Computed values

1. triclinic Ti12Hg7Sr5O36 (#2): r2SCAN with independent particles and HSE06's gap, at 589 nm birefringence at 589 nm (if below the direct band gap) 0.054, refractive index n at 589 nm (below the direct band gap) 2.56
2. rutile SnO2: r2SCAN with independent particles and HSE06's gap, at 589 nm birefringence at 589 nm (if below the direct band gap) 0.074, refractive index n at 589 nm (below the direct band gap) 1.98
3. tetragonal Rb2TeI2Cl4 (#139): r2SCAN+rVV10 with independent particles and HSE06's gap, at 589 nm birefringence at 589 nm (if below the direct band gap) 0.779, refractive index n at 589 nm (below the direct band gap) 2.47
4. orthorhombic InCaBrCl2 (#63): r2SCAN+rVV10 with independent particles and HSE06's gap, at 589 nm birefringence at 589 nm (if below the direct band gap) 0.074, refractive index n at 589 nm (below the direct band gap) 2.05
5. SrAl2Te4 (I422): r2SCAN+rVV10 with independent particles and HSE06's gap, at 589 nm birefringence at 589 nm (if below the direct band gap) 0.258, refractive index n at 589 nm (below the direct band gap) 2.82
6. monoclinic Ti3Ba8SiS16 (#6): r2SCAN with independent particles and HSE06's gap, at 589 nm birefringence at 589 nm (if below the direct band gap) 0.071, refractive index n at 589 nm (below the direct band gap) 2.44
7. triclinic TiMgCa3N4 (#2): r2SCAN with independent particles and HSE06's gap, at 589 nm birefringence at 589 nm (if below the direct band gap) 0.092, refractive index n at 589 nm (below the direct band gap) 2.50
8. orthorhombic MoLiSbO6 (#60): r2SCAN with independent particles and HSE06's gap, at 589 nm birefringence at 589 nm (if below the direct band gap) 0.241, refractive index n at 589 nm (below the direct band gap) 2.41
9. orthorhombic TcMg2LiN4 (#62): r2SCAN with independent particles and HSE06's gap, at 589 nm birefringence at 589 nm (if below the direct band gap) 0.058, refractive index n at 589 nm (below the direct band gap) 2.57
10. vacancy-ordered double perovskite Rb2TeCl6 (#225): r2SCAN+rVV10 with independent particles and HSE06's gap, at 589 nm birefringence at 589 nm (if below the direct band gap) 0.000, refractive index n at 589 nm (below the direct band gap) 2.10
11. LiCa3NbN4 (I41/a): r2SCAN with independent particles and HSE06's gap, at 589 nm birefringence at 589 nm (if below the direct band gap) 0.100, refractive index n at 589 nm (below the direct band gap) 2.37
12. rhombohedral Sr2NBr (#166): r2SCAN with independent particles and HSE06's gap, at 589 nm birefringence at 589 nm (if below the direct band gap) 0.024, refractive index n at 589 nm (below the direct band gap) 2.21
13. rhombohedral HgBaO2 (#166): r2SCAN with independent particles and HSE06's gap, at 589 nm birefringence at 589 nm (if below the direct band gap) 0.331, refractive index n at 589 nm (below the direct band gap) 1.93
14. ScCl2F (Immm): r2SCAN+rVV10 with independent particles and HSE06's gap, at 589 nm birefringence at 589 nm (if below the direct band gap) 0.242, refractive index n at 589 nm (below the direct band gap) 1.80
15. tetragonal RhRb2Cl4F (#123): r2SCAN+rVV10 with independent particles and HSE06's gap, at 589 nm birefringence at 589 nm (if below the direct band gap) 0.189, refractive index n at 589 nm (below the direct band gap) 1.78
16. cubic WSnO4 (#198): r2SCAN+rVV10 with independent particles and HSE06's gap, at 589 nm birefringence at 589 nm (if below the direct band gap) 0.000, refractive index n at 589 nm (below the direct band gap) 2.18
17. monoclinic Sn2OF2 (#12): r2SCAN+rVV10 with independent particles and HSE06's gap, at 589 nm birefringence at 589 nm (if below the direct band gap) 0.260, refractive index n at 589 nm (below the direct band gap) 2.24
18. monoclinic Cd2Br5CN (#8): r2SCAN+rVV10 with independent particles and HSE06's gap, at 589 nm birefringence at 589 nm (if below the direct band gap) 1.084, refractive index n at 589 nm (below the direct band gap) 2.10
19. Rb4ZnO3 (P-1): r2SCAN+rVV10 with independent particles and HSE06's gap, at 589 nm birefringence at 589 nm (if below the direct band gap) 0.085, refractive index n at 589 nm (below the direct band gap) 1.81
20. triclinic Nb2Hg3O2F8 (#1): r2SCAN+rVV10 with independent particles and HSE06's gap, at 589 nm birefringence at 589 nm (if below the direct band gap) 1.227, refractive index n at 589 nm (below the direct band gap) 2.36
21. Cs2CdTiSe4 (Fddd): r2SCAN with independent particles and HSE06's gap, at 589 nm birefringence at 589 nm (if below the direct band gap) 0.129, refractive index n at 589 nm (below the direct band gap) 2.22
22. hexagonal ZnCaOSe (#186): r2SCAN with independent particles and HSE06's gap, at 589 nm birefringence at 589 nm (if below the direct band gap) 0.148, refractive index n at 589 nm (below the direct band gap) 2.28
23. monoclinic KSbBr4 (#15): r2SCAN+rVV10 with independent particles and HSE06's gap, at 589 nm birefringence at 589 nm (if below the direct band gap) 0.117, refractive index n at 589 nm (below the direct band gap) 2.21
24. LuAgS2 (Pnma): r2SCAN with independent particles and HSE06's gap, at 589 nm birefringence at 589 nm (if below the direct band gap) 0.103, refractive index n at 589 nm (below the direct band gap) 2.65
25. monoclinic Cs6S3Br7 (#3): r2SCAN+rVV10 with independent particles and HSE06's gap, at 589 nm birefringence at 589 nm (if below the direct band gap) 0.334, refractive index n at 589 nm (below the direct band gap) 1.97
26. CaGe2S5 (Fd-3m): r2SCAN+rVV10 with independent particles and HSE06's gap, at 589 nm birefringence at 589 nm (if below the direct band gap) 0.000
27. orthorhombic AuKS (#63): r2SCAN+rVV10 with independent particles and HSE06's gap, at 589 nm birefringence at 589 nm (if below the direct band gap) 0.473, refractive index n at 589 nm (below the direct band gap) 2.33
28. trigonal Mg6Ca2SrN6 (#164): r2SCAN with independent particles and HSE06's gap, at 589 nm birefringence at 589 nm (if below the direct band gap) 0.097, refractive index n at 589 nm (below the direct band gap) 2.33
29. thoreaulite (Ta2SnO6): r2SCAN+rVV10 with independent particles and HSE06's gap, at 589 nm birefringence at 589 nm (if below the direct band gap) 0.188, refractive index n at 589 nm (below the direct band gap) 2.43
30. Hg3GaSn2F9 (P-1): r2SCAN with independent particles and HSE06's gap, at 589 nm birefringence at 589 nm (if below the direct band gap) 0.919, refractive index n at 589 nm (below the direct band gap) 2.26
31. tetragonal KBr2Cl (#123): r2SCAN+rVV10 with independent particles and HSE06's gap, at 589 nm birefringence at 589 nm (if below the direct band gap) 1.237
32. orthorhombic Ni3Cs2S4 (#69): r2SCAN+rVV10 with independent particles and HSE06's gap, at 589 nm birefringence at 589 nm (if below the direct band gap) 0.200, refractive index n at 589 nm (below the direct band gap) 2.58